First-principles data

Within r2SCAN+rVV10, the band of the Si-Si stretch of SiH bonded to two Cl and Si (mixed with the motion of the slab's own bonds; symmetric Si-Cl stretch of Cl bonded to Si; one mode per cell) at the reacting site after the step SiH2Cl2(g) → SiHCl2* + H* (at the two atoms of one dimer (bare Si and bare Si)) on clean Si0.5Ge0.5(001)-2×1 (2.5 nm² supercell) (remark: the product may have lower forms) is found to have a harmonic frequency ω of 448 cm⁻¹.
Within r²SCAN, ZrO2 in the tetragonal P42/nmc phase with 6.25% scandium and 3.12% molybdenum substitution on the cation sublattice (zero pressure, one Zr29Sc2MoO64 SQS) (remark: the same calculation in r2SCAN+rVV10 missed its lab check) is found to have a mean static k value at fixed strain of 47.8, a lowest principal low-frequency permittivity at constant strain, electronic plus ionic of 19.5, an intermediate principal component of the static permittivity tensor (clamped) of 60.9 and a maximum principal value of the clamped static dielectric tensor (constant strain) of 63.1.
Gd on Zr's site in ZrSiO4 in I41/amd was studied in DD-RSH-CAM, where its nearest-neighbour Gd–O distance, charge state +1 equals 2.17 Å, its Gd off-site displacement, q = +1 equals 0.22 Å, its nearest-neighbour Gd–O distance, charge state 0 equals 2.19 Å, its Gd off-site displacement, q = 0 equals 0.12 Å, its nearest-neighbour Gd–O distance, charge state -1 equals 2.27 Å and its Gd off-site displacement, q = -1 equals 0.00 Å.
Within r2SCAN+rVV10, the polar Pca2₁ phase of HfO2 with 3.12 cat.% Y and 3.12 cat.% Ta (zero pressure, one Hf30YTaO64 SQS) is found to have an effective coordination number of oxygen of 3.4 and a d_mean(O), bond length of 2.129 Å.